DFT results

PBEsol+U predicts that Fr2MoCuI6 (Fm-3m) (at 1.5 GPa) (remark: not the ground state) has a highest spin magnetic moment among all atomic sites of 2.348 μB.